Calculated properties

When zinc selenide (I4̄3m) is calculated with DFT-r2SCAN, the mass per unit volume is 4.141 g/cm³, the average nearest-neighbor distance ⟨d_NN⟩ is 2.374 Å, the lattice constant a is 7.737 Å and the average distance from the Zn site to its 4 nearest neighbors is 2.470 Å. As measured, ZnSe (cubic, F-43m) has a density of 5.266 g/cm³ (300 K).
We ran DFT-r2SCAN on Cd₅HfSc₄ (P4/mmm) and found that its mass per unit volume is 7.071 g/cm³, its average nearest-neighbor distance ⟨d_NN⟩ is 3.036 Å, its lattice constant a is 3.495 Å, its c lattice constant is 17.70 Å and its average distance from the Hf site to its 8 nearest neighbors is 3.028 Å.
We ran DFT-r2SCAN on Pd₄LiSr₂Sb₃ (P4̄m2) and found that its mass per unit volume is 7.210 g/cm³, its average nearest-neighbor distance ⟨d_NN⟩ is 2.804 Å, its lattice constant a is 4.583 Å, its c lattice constant is 10.67 Å and its average distance from the Li site to its 4 nearest neighbors is 2.648 Å.
We ran DFT-PBEsol on IrCoF₆ (P3) and found that its mass per unit volume is 6.455 g/cm³, its average nearest-neighbor distance ⟨d_NN⟩ is 1.930 Å, its lattice constant a is 4.912 Å and its c lattice constant is 13.49 Å.
When Pd₂RhIr₅Zr₈ (Cm) is calculated with DFT-PBEsol, the mass per unit volume is 11.55 g/cm³, the average nearest-neighbor distance ⟨d_NN⟩ is 2.674 Å, the lattice constant a is 10.76 Å, the lattice parameter b is 8.806 Å, the c lattice constant is 8.122 Å and the interaxial angle β in the conventional cell is 131.4 deg.
When MnSr₃O (Pm3̄m) is calculated with DFT-r2SCAN, the mass per unit volume is 3.858 g/cm³, the average nearest-neighbor distance ⟨d_NN⟩ is 2.836 Å, the lattice constant a is 5.238 Å and the average distance from the Mn site to its 12 nearest neighbors is 3.704 Å.
We ran DFT-HSE06 on Zn₃Hg₄MgTe₈ (P3m1) and found that its mass per unit volume is 6.481 g/cm³, its average nearest-neighbor distance ⟨d_NN⟩ is 2.737 Å, its lattice constant a is 4.518 Å, its c lattice constant is 29.62 Å and its average distance from the Te site to its 4 nearest neighbors is 2.772 Å.
We ran DFT-PBEsol on Ni₅Zn (P6̄2m) and found that its mass per unit volume is 9.244 g/cm³, its average nearest-neighbor distance ⟨d_NN⟩ is 2.457 Å, its lattice constant a is 4.287 Å, its c lattice constant is 4.051 Å and its average distance from the Zn site to its 12 nearest neighbors is 2.487 Å.
We ran r2SCAN+D3(BJ) on GaCuAs₂Se₆ (P3̄1c) and found that its mass per unit volume is 5.394 g/cm³, its average nearest-neighbor distance ⟨d_NN⟩ is 2.390 Å, its lattice constant a is 6.374 Å, its c lattice constant is 13.25 Å and its average distance from the As site to its 4 nearest neighbors is 2.353 Å.
When Au9In4 (P-43m) (-1.5% biaxial strain in the (001) plane) is calculated with DFT-r2SCAN, the mass per unit volume is 15.22 g/cm³, the average nearest-neighbor distance ⟨d_NN⟩ is 2.806 Å, the shortest In–neighbor distance in the first coordination shell is 2.790 Å, the largest In–ligand distance in the first coordination shell is 3.203 Å and the strain component in the direction normal to (001) is 2.128 %. Experimentally, unstrained Au9In4 (Al4Cu9 type, P-43m) has a density of 15.6 g/cm³.
When InScB2N4 (I-42m) is calculated with DFT-HSE06, the mass per unit volume is 5.103 g/cm³, the average nearest-neighbor distance ⟨d_NN⟩ is 1.767 Å, the lattice constant a is 4.078 Å, the c lattice constant is 9.292 Å and the average distance from the Sc site to its 4 nearest neighbors is 2.045 Å.
When ZnPtY₂ (P4/mmm) is calculated with DFT-r2SCAN, the mass per unit volume is 8.315 g/cm³, the average nearest-neighbor distance ⟨d_NN⟩ is 3.031 Å, the lattice constant a is 3.538 Å, the c lattice constant is 6.993 Å and the average distance from the Pt site to its 8 nearest neighbors is 3.009 Å.
When GaCr₅V₆ (Immm) is calculated with DFT-r2SCAN, the mass per unit volume is 7.083 g/cm³, the average nearest-neighbor distance ⟨d_NN⟩ is 2.502 Å, the lattice constant a is 4.103 Å, the lattice parameter b is 5.846 Å, the c lattice constant is 12.42 Å and the average distance from the Ga site to its 14 nearest neighbors is 2.711 Å.
When Al₄CuPt₂ (R3̄m) is calculated with DFT-r2SCAN, the mass per unit volume is 8.821 g/cm³, the average nearest-neighbor distance ⟨d_NN⟩ is 2.541 Å, the lattice constant a is 4.222 Å, the c lattice constant is 20.55 Å and the average distance from the Pt site to its 11 nearest neighbors is 2.686 Å.
When NbWSe4 (Cm) is calculated with r2SCAN+rVV10, the mass per unit volume is 7.694 g/cm³, the average nearest-neighbor distance ⟨d_NN⟩ is 2.546 Å, the lattice constant a is 13.01 Å, the lattice parameter b is 3.390 Å, the c lattice constant is 5.870 Å and the interaxial angle β in the conventional cell is 98.79 deg.
When ScLaNa₂Te₄ (P2/m) is calculated with DFT-PBEsol, the mass per unit volume is 4.965 g/cm³, the average nearest-neighbor distance ⟨d_NN⟩ is 3.051 Å, the lattice constant a is 7.613 Å, the lattice parameter b is 4.382 Å, the c lattice constant is 7.838 Å and the interaxial angle β in the conventional cell is 108.8 deg.